formula & space group & system & theory & remark & result \\
\hline
rutile TiO2 & P4_2/mnm, tetragonal & Tc_Ti, spin magnetic moments of 0 and 1 μB in charge states +3 and +2, respectively & DD-r²SCAN & depends on the cell's size; such values missed their lab check & emission FWHM at 0 K for electron capture in charge state +3 0.57 eV \\
monoclinic ZrO2 & - & C_O, oxygen site having 3 zirconium neighbours, mean distance 2.09 Å, excess of spin-up over spin-down worth 1 μB at charge +1 and 0 μB at charge 0, charge 0 relaxed to a metastable form & HISS & one charge is never the lowest (negative U); such values missed their lab check & relaxation energy in charge state +1, from the equilibrium geometry of charge state 0 1.15 eV; Huang–Rhys factor on the q = +1 potential energy surface, starting from the q = 0 structure 22; effective vibrational energy ħΩ of the charge +1 state along the +1/0 configuration coordinate 46 meV; relaxation energy in charge state 0, from the equilibrium geometry of charge state +1 1.10 eV; Huang–Rhys factor on the q = 0 potential energy surface, starting from the q = +1 structure 21; effective vibrational energy ħΩ of the charge 0 state along the +1/0 configuration coordinate 45 meV \\
the gas-phase ligand exchange SiF4 + SiCl(CH3)3 → SiClF3 + SiF(CH3)3 & - & - & ωB97X-D3(BJ) & - & interatomic distance R(Si-Cl) of the newly created bond in the first product 2.00 angstrom; Si-Cl Mayer BO (bond formed, product 1) 1.28; Si Hirshfeld charge (first product) 0.59 e; r(Si–F) for the bond formed in the second product 1.62 angstrom; Mayer bond order of the second product's new silicon–fluorine bond 1.07; partial atomic charge of silicon in the second product (Hirshfeld method) 0.45 e \\
beta-Ga2O3 & C2/m, monoclinic & Li_Ga–Vac_O pair, charge +1, spin 1/2, on the Ga site with 4 O at a mean 1.84 Å and the O site with 3 Ga at a mean 1.91 Å, about C1 symmetry, nucleus: Ga with 4 O at 1.83 to 1.86 Å, 3.34 Å from the atom with the most spin & HSE06 & - & ⁶⁹Ga nuclear quadrupole coupling eQV_zz/h 17.2 MHz; quadrupole asymmetry parameter 0.80; atomic spin population (Voronoi partitioning) -0.002 electrons; s-orbital spin population in the atom's PAW sphere -0.001 electrons; p contribution to the site's PAW-sphere spin magnetisation -0.002 electrons; integrated d spin density inside the atomic PAW sphere 0.001 electrons \\
H3O⁺-assisted acid hydrolysis of the Ge-Ge σ bond in GeH(OH)2-GeH3 in water (cluster model of germanium) & - & with 3 extra water molecules treated explicitly, 1 mol L⁻¹ etchant, direct pathway involving no adduct & ωB97M-V/C-PCM//B3LYP-D4 & this method missed its lab check; in ωB97M-V/SMD it lies below a neighboring minimum, so is no barrier from that side; probably too high, as the hydronium must stay beside the bond & G(TS2, 2 H transfers) − G(separated reactants) at 25 °C 193.2 kJ/mol \\
hydroxylated monoclinic-phase HfO2 (-111), OH site density 2.3 per nm² terminal plus 2.3 per nm² bridging & - & reaction Co(CO)3(NO) → Co(CO)2(NO)* + CO (neutral ligand's displacement), surface supercell of 1.31 nm² & rev-vdW-DF2//r²SCAN+rVV10 & not checked against measurements & reaction energy with both reactants and products at infinite separation 0.51 eV; product-complex energy relative to the separated reactants (products adsorbed, not yet desorbed) 0.27 eV; energy required to desorb the gaseous product 0.24 eV \\
indium zinc oxide (amorphous, 1 In per 5 Zn) & - & O atom (neighbours Zn at 1.88 Å (which has 4 O), Zn at 1.90 Å (4 O), Zn at 1.94 Å (4 O)), quenched sample no. 6, free of defects, convolved with a 1 eV broadening function, energies calibrated on the observed peak of ZnO & LAK with a full core hole on r²SCAN geometries & such values missed their lab check; a learned potential made the glass & O K-edge absorption onset at a cross section of 0.25 Mb 531.40 eV; E_centroid (O K-edge XAS, 528–548 eV) 538.43 eV; photon energy of the 1st of 3 absorption maxima at the oxygen K edge 534.6 eV; O K-edge XAS peak position (peak 2 of 3) 537.7 eV; photon energy at the 3rd of 3 O K-edge absorption maxima 540.2 eV \\
orthorhombic Pmc2₁ MgZnO2 with Mo at 2.6×10²¹ cm⁻³ on 12.5% of Mg sites & - & ordered alloy, periodic array of neutral dopants, at the undoped r2SCAN lattice, site symmetry 1, no spin-orbit coupling & LAK on r²SCAN geometries & not checked against measurements; the host is distorted throughout the cell; another form is close in energy, and other methods may prefer it & calculated center of gravity of the minority-spin in-gap impurity band relative to the valence-band maximum 2.39 eV; calculated bottom of the in-gap minority-spin impurity band, measured from the valence band maximum 1.96 eV; calculated upper limit of the minority-spin band of impurity gap states above the valence-band maximum (VBM) 2.55 eV; occupancy of the minority-spin in-gap impurity band 100 %; Mo-projected weight of the in-gap impurity band (minority spin) 26 %; weight of the minority-spin in-gap impurity band on the neighbors of Mo 16 % \\